First-principles data

According to r2SCAN, a neutral vacant silicon site (Va_Si) in Ni₂SiZn₃ (Fd-3m) (Si-rich chemical potentials) has a ΔE_f of 1.8 eV.
At the r2SCAN+rVV10 level, Ba₂PtZn (R3m) shows a layer strain upon isolation from the bulk of 0.2 %, a stacking period per layer in the parent crystal of 8.35 Å and a shortest interlayer contact distance d_min of 4.91 Å.
At the r2SCAN level, the (100) surface of Ca3AlO (Pm-3m) (ending in CaAl over Ca2O) shows a WF of 3.1 eV.
At the r2SCAN+rVV10 level, PPuS₄ (P-1) shows a theoretical E_g (monolayer) of 0.74 eV and a theoretical SOC-included band gap E_g of the monolayer of 0.62 eV.
According to r2SCAN+rVV10 with HSE06 band edges, a hydrogen interstitial defect (Hᵢ) in AsCuO₄ (C2/m) (atomic chemical potentials pinned by the products of host decomposition) has a formation energy for E_F in the middle of the band gap of -0.29 eV.
At the r2SCAN+rVV10 level, Ca₂NiSi (R3m) shows a cell volume per atom of 26 Å³ per atom.
At the HSE06 level, antimony at the tellurium position (Sb_Te) in double perovskite Ba₂CaO₆Te shows a charge-state transition level (0/+) referenced to the VBM of 0.63 eV, a charge-state transition level (0/+) under the CBM of 4.59 eV, a charge-state transition level (−/0) referenced to the VBM of 0.68 eV and a charge-state transition level (−/0) under the CBM of 4.54 eV.
According to DD-RSH-CAM, aluminum at the germanium position (Al_Ge) in GeO₆SrTe (P312) (remark: further charges may be stable) has a charge-state transition level (−/0) referenced to the VBM of 2.83 eV and a charge-state transition level (−/0) under the CBM of 4.35 eV.
At the r2SCAN level, Gd7O12 (R-3) shows a cell volume per atom of 15 Å³ per atom.
At the r2SCAN+rVV10 level, caesium hydroxide (P2₁/m) shows an energy above the hull (EAH) of 24 meV per atom, an energy of cohesion of 3.43 eV atom⁻¹ and a density ρ of 4.35 g/cm³.
At the r2SCAN with HSE06 band edges level, Ba vacancy in Ba2TiO4 (P21/c) (site 4e at 0.31 0.16 0.07) (remark: further charges may be stable) shows a PL FWHM (300 K, electron capture, initial charge -1) of 0.70 eV.
According to HSE06, a germanium–fluorine defect pair (Ge_Zr–Fᵢ) in monoclinic zirconium(IV) oxide (remark: Ge_Zr–F_i(+2) can rearrange into a lower defect; Ge_Zr–F_i can rearrange into a lower defect; the host may rearrange around Ge_Zr–F_i(+2); shallow levels aren't counted) has a most positive stable charge state of 2 e.
According to HSE06, a sodium–vacancy defect pair (Na_Cd–Va_Cd) in cadmium(II) telluride has a pair binding energy (Fermi energy at the valence band edge, > 0 is attractive) of 0.66 eV, a pair binding energy (Fermi energy at mid-gap, > 0 is attractive) of 0.09 eV, a pair binding energy (Fermi energy at the conduction band edge, > 0 is attractive) of -0.62 eV and a pair binding energy (neutral defects, > 0 is attractive) of 0.66 eV.
At the r2SCAN with HSE06 band edges level, a strontium interstitial (Srᵢ) in GeN₆Sr₇ (Pbcn) (remark: further charges may be stable) shows a charge-state transition level (+/2+) referenced to the VBM of 2.10 eV, a charge-state transition level (+/2+) under the CBM of 0.05 eV, a charge-state transition level (0/+) referenced to the VBM of 2.14 eV and a charge-state transition level (0/+) under the CBM of 0.01 eV.
At the r2SCAN+rVV10 level, a random mixed crystal of Cd₀.₆₂₅Pd₀.₃₇₅Se (P6₃mc) (remark: The cell didn't keep the structure that is given, since its atoms moved up to 1.2 Å from their sites, the atoms of one kind of site moved 0.47 Å together and it was strained by 12%, so its values are those of a distorted form) shows an E_mix of 62.1 meV per atom, a ΔH_mix/[x(1 − x)] of 0.530 eV per shared site, a net spin magnetization of 0.03 μ_B/atom, a density ρ of 6.49 g/cm³ and an excess volume over the linear Vegard interpolation between end members of -4.0 %.
At the r2SCAN level, a calcite calcium carbonate(10-14) slab (outermost layer O, subsurface CaCO) shows a height of occupied surface states above the valence-band maximum (VBM) of 0.36 eV, a bulk CBM minus lowest unoccupied surface-state energy of 0.13 eV and a direction-averaged surface stress (tensile positive) of 0.9 N/m.
At the r2SCAN level, La migration by the interstitial mechanism in YOF (R-3m) (rhombohedral, charge +3) (remark: In r2SCAN the search met a form with two or more host atoms on other elements' sites, 3.7 eV under the path's top) shows a migration barrier in the (0 0 1) plane of 3.83 eV and a 3D migration energy E_m (upper bound) of 4.18 eV.
According to r2SCAN with HSE06 band edges, F on S's site in CuScHfS4 (Imma) (site 8i at 0.24 0.25 0.01, in the growth that favours it most) (remark: further charges may be stable) has a formation energy for E_F in the middle of the band gap of 0.36 eV.
At the r2SCAN level, a nitrogen–vacancy defect pair (N_O–Va_Ga) in indium gallium zinc oxide (P2/m) (modeled as an ordered alloy) (remark: the host may rearrange around N_O–v_Ga(+4); N_O–v_Ga(+4) may not be converged; the host may rearrange around N_O–v_Ga(+2)) shows a charge-state transition level (2+/4+) referenced to the VBM of 0.10 eV.
According to r2SCAN+rVV10, a Cl₁₁CsHg₅(110) slab (C2/m) (outermost layer Cl (out of HgCl), subsurface Hg and, on the other side, outermost layer Cl, subsurface Hg (out of HgCl) and Cl) has a surface energy averaged over both terminations of 0.24 J/m2 and an average isotropic surface stress (positive = tensile) of 0.0 N/m.
At the r2SCAN level, the (010) surface of Ba3Ga4O9 (P-1) (ending in O over 2 Ga, from the bulk band edges) shows an ionization potential (IP) of 6.0 eV.
According to r2SCAN, a BiCa₂O₆Pt(111) slab (P2₁/c) (outermost layer O, subsurface 3 O) has a direction-averaged surface stress (tensile positive) of 0.9 N/m.
At the r2SCAN+U level, a random mixed crystal of CaMo₀.₅Mn₀.₅O₃ (Pnma) shows an average Mo–O nearest-neighbor distance of 1.97 Å and an average Mn–O nearest-neighbor distance of 2.05 Å.
According to HSE06, calcium at the gallium position (Ca_Ga) in beta-gallium sesquioxide has a net magnetic moment of the defect with charge +1 of 2 μB, a net magnetic moment of the defect with charge 0 of 1 μB and a net magnetic moment of the defect with charge -1 of 0 μB.